First-principles data

## reaction Ru(acac)2(CO)2* → Ru(acac)2(CO)* + CO* on Ru(0001) precovered with 12.6 Si per nm², 1.59 nm² cell, acac: acetylacetonate
RPBE//rev-vdW-DF2 results
remark: the layer has a lower arrangement that the search missed; the search may have missed a lower arrangement of the layer; DFT didn't follow the whole path
apparent activation energy relative to the gas-phase reactant: 2.20 eV

## face-centered cubic Ir, point defect Hf$_{Ir}$
DFT (PBEsol) results
remark: this method missed its lab check
triply degenerate eigenvalue of the elastic dipole tensor (> 0 for dilatation of the crystal): 10.7 eV

## amorphous Al2O3 on amorphous InGaZnO4, Ga atom (bonded to 4 O at 1.86 to 1.93 Å and 1 F at 1.91 Å; bonded to the added F; 0.8 Å into the amorphous InGaZnO4 from the interface) at an O vacancy with added F (charge +1; 2.3 Å into the amorphous InGaZnO4 from the interface) in a stack
r2SCAN ΔSCF on HSE06 geometries results
remark: atoms' shifts narrowly missed their lab check; one small model of the interface
Ga 2p core-level shift relative to the same atom in the defect-free structure: 0.71 eV

## amorphous HfF$_{4}$, ligand transfer F* + Si(CH3)4 → CH3* + SiF(CH3)3, which hands CH3 to a top Hf atom (originally bonded to 6 F), 1.39 nm² cell
HSE06-D3(BJ)//r2SCAN+rVV10 results
remark: not checked against measurements; one site of one small amorphous model
adsorption energy E$_{ads}$ prior to reaction, with negative values for exothermic adsorption: -0.54 eV
ΔE$_{rxn}$ (separated reactants → separated products): 0.66 eV
reaction energy to the adsorbed products, referenced to the separated reactants, excluding desorption: -0.29 eV
energy to desorb the gaseous product: 0.96 eV

## single hydrogen atom at an oxygen vacancy site in amorphous In-Ga-Zn oxide, cation ratio In:Ga:Zn = 5:1:6, mean over 7 sites with 2 In + 2 Zn around the site
HSE06 hybrid DFT results
remark: a learned potential made the glass; not checked against measurements; in r2SCAN it would probably ionise first at some sites
lowest activation energy for one-step transfer of H from metal to oxygen forming OH, charge +1: 0.92 eV

## a-HfO$_{2}$ slab with 6.7 surface OH per nm², HfCl4 adsorbed on a full inhibitor layer of pyrrole (bound by pyrrole + OH* → C4H4N* + H2O; 3.3 per nm²), 1.19 nm² cell, gas at 10 Pa
transition-state theory on r2SCAN+rVV10 results
remark: not checked against measurements; one patch of a glass that a learned potential made; with estimated vibrations
lg θ$_{eq}$ for molecular adsorption at 250 °C, with no reactions considered: -5.2

## hydroxylated α-Al$_{2}$O$_{3}$ (0001) facet with bridge-bonded OH at a surface concentration of 15.3/nm², surface O atom (bonded to H and Al, and to Al of the adsorbate; donating 2 H bonds to O; 0.2 Å above the adsorbate-free surface's top heavy atom) beside the adsorbed product of the step O-H* + AlEt3 → O-AlEt2* + C2H6, coverage 0.73 per nm²
r2SCAN+rVV10 results
remark: the product may have lower forms
length of the O–H bond: 0.99 angstrom
length of the O–Al bond: 1.88 angstrom
d(O–Al_ads): 1.89 angstrom
shortest H···acceptor distance for H-bonds donated to O: 1.83 angstrom

## siloxane-bridged α-quartz SiO$_{2}$(0001) with 0.7 HF/nm² adsorbed on the bare surface, 1.44 nm² cell
HSE06//r2SCAN+rVV10 results
remark: a rebuilt layer, which a real surface needn't reach
valence-band maximum (VBM) of the upper half-slab on the absolute vacuum scale: -9.51 eV
vacuum-referenced CBM projected on the upper half of the slab: -1.41 eV

## gas-phase SiFI₃ fragmenting into SiI₃ and atomic fluorine
ωB97M-V//ωB97X-D3(BJ) results
remark: not checked against measurements
bond strength (BDE, 0 K): 6.18 eV

## InGaZnO$_{4}$ (#10), V$_{O}$-Al$_{Ga}$ complex, Ga and Zn ordered in rows, charge +2, C1 symmetry
HSE06 at r2SCAN's lattice results
remark: the structure may be metastable in r2SCAN
mean separation of the defect's aluminum atom from 3 neighbouring oxygen atoms: 1.756 angstrom

## BCl$_{2}$ adsorbed on the Mo(110) surface
RPBE//rev-vdW-DF2 results
remark: the same calculation in rev-vdW-DF2 missed its lab check; some starts fell apart, so it may be short-lived
formation energy referenced to gas-phase HCl, BH$_{3}$ and H$_{2}$: -2.33 eV

## 4H-SiC (P63mc), interstitial Ir, net spin 1 μB at charge +2 and 0 μB at charge +1, in a metastable form at charge +2
DD-r2SCAN results
remark: one charge is never the lowest (negative U)
ΔQ (+2/+1): 1.68 amu^½ Å
ΔR$_{max}$ between charge states +2 and +1: 0.10 angstrom

## I2 stacking fault on (0001) in a random wurtzite Ga0.5In0.5N alloy, without segregation
r2SCAN meta-GGA results
remark: this method missed its lab check; probably too high, by a chance of its cells
fault energy per unit area: 79.2 mJ/m²

## a free-standing (-111) film of 6 cation layers cut from monoclinic (P21/c) ZrO2, 2×1 cell, bare
r2SCAN+rVV10 results
remark: not checked against measurements
effective coordination number in cation layer 1 from the surface, averaged over both faces: 5.8
effective coordination number in cation layer 2 from the surface, averaged over both faces: 6.8
effective coordination number in cation layer 3 from the surface, averaged over both faces: 6.7

## Si(100)-(2×1):H with one H per dimer atom, ethanol adsorbed, 1.18 nm² cell, gas at 10 Pa
transition-state theory on HSE06-D3(BJ)//r2SCAN+rVV10 results
remark: not checked against measurements
lg θ$_{eq}$ for molecular adsorption at 250 °C, with no reactions considered: -8.7

## gas-phase reaction BH3 → BH + H2
ωB97M(2)//PBE0-D3(BJ) results
remark: not checked against measurements
enthalpy change of the reaction at 298 K: 358.5 kJ mol⁻¹

## amorphous In-Ga-Zn-O (In:Ga:Zn = 1:2:1), O atom (neighbours Zn at 1.87 Å (which has 3 O), Ga at 1.88 Å (5 O), Zn at 2.09 Å (4 O), In at 2.36 Å (6 O); 2.41 Å from the defect) at an O vacancy (charge +2; the missing O was bonded to 1 Ga and 3 Zn; nearest metals Zn at 2.2 Å, Zn at 2.4 Å, Ga at 2.7 Å, Zn at 2.9 Å and In at 3.5 Å)
r2SCAN with half a core hole results
remark: such values missed their lab check; a learned potential made the glass
O K-edge absorption onset shift relative to the same atom without the defect: 0.20 eV
O K-edge XANES centroid shift (same atom, with defect minus without): -0.28 eV

## non-crystalline In-Zn oxide of metal composition In:Zn = 1:2, O atom (neighbours Zn at 1.96 Å (which has 4 O), In at 2.13 Å (5 O), Zn at 2.18 Å (5 O), In at 2.20 Å (5 O); 2.79 Å from the defect) at an O vacancy (charge +1; the missing O was bonded to 3 In and 2 Zn; nearest metals Zn at 1.8 Å, In at 2.2 Å, In at 2.4 Å, Zn at 2.5 Å and In at 2.7 Å)
r2SCAN meta-GGA results
remark: a learned potential made the glass; it may ionize in a larger cell; this form is never the stable one in HSE06
s-orbital spin population in the atom's PAW sphere: 0.005 electrons
spin-up minus spin-down p occupancy of the atom's PAW sphere: 0.033 electrons

## amorphous In-Ga-Zn-O (In:Ga:Zn = 1:1:2), O atom (bonded to 1 In and 2 Zn; 3.62 Å from the defect) at an O vacancy holding one H (charge -1; as H on metal; the missing O was bonded to 1 In, 1 Ga and 2 Zn; nearest metals In at 1.7 Å, In at 2.1 Å, Zn at 2.2 Å, Ga at 2.7 Å and Zn at 3.2 Å)
r2SCAN meta-GGA results
remark: such values missed their lab check; a learned potential made the glass; metals trap two of the electrons, and in HSE06 such forms are almost never as stable as charge +1; includes a lasting rearrangement of the glass
¹⁷O quadrupolar coupling constant C_Q: 4.86 MHz
EFG asymmetry parameter η: 0.34

## gaseous WMe6, name: hexamethyltungsten
ωB97X-D3(BJ) results
Hirshfeld charge q(W): 0.64 e
least positive Hirshfeld charge on one methyl ligand: -0.11 e
maximum Hirshfeld charge on a single methyl ligand: -0.10 e

## conversion of Al(N(CH₃)₂)3 and RuCl₄ into Al(N(CH₃)₂)3Cl and RuCl₃ (all adsorbed) on the aluminum-terminated (100) face of RuAl
harmonic transition-state theory on RPBE//rev-vdW-DF2 results
remark: the barrier may be too low, as DFT didn't follow the whole path; a lower minimum lies just before the saddle; only an estimate, as no saddle converged
log10 of the forward rate constant in site⁻¹ s⁻¹ at 200 °C and unit coverages: 8.8
log10 of the forward rate constant in site⁻¹ s⁻¹ at 300 °C and unit coverages: 9.6
log10 of the forward rate constant in site⁻¹ s⁻¹ at 400 °C and unit coverages: 10.2

## scandium-doped HfO$_{2}$ in the polar Pca2_1 phase, Sc on 6.25% of cation sites with compensating V_O on 1.56% of O sites, (001) film at -3% biaxial strain, one quasi-random Hf30Sc2O63 cell, uniform polarization reversal with oxygen crossing the cation planes, through Pbcm
HSE06 on r2SCAN+rVV10 geometries results
remark: not checked against measurements
switching barrier E$_{b}$: 138.9 meV per formula unit

## the gas-phase dissociative electron attachment e⁻ + Y(MeCp) → Y + MeCp⁻
PBE0-D3(BJ)//ωB97X-D3(BJ) results
remark: not checked against measurements; a ground state's spin is unsure; an atom's spin-orbit lowering may be too small
minimum energy thermochemically required for the reaction at 0 K: 2.34 eV

## splitting of an adsorbed O$_{2}$ molecule into 2 O adatoms on O-precovered Rh(111), initial O coverage 6.0 nm⁻², 1.01 nm² cell
r2SCAN+rVV10//rev-vdW-DF2 results
remark: not checked against measurements; the slab's lower magnetic state isn't used
surface reaction energy ΔE, each adsorbate in its own cell: -2.17 eV